Calculated properties

| compound | space group | functional | average DOS within approximately ±0.4 eV of the Fermi level [states/eV per atom] |
|---|---|---|---|
| Al3BP3Sb | Pmm2 | PBEsol | 0.112 |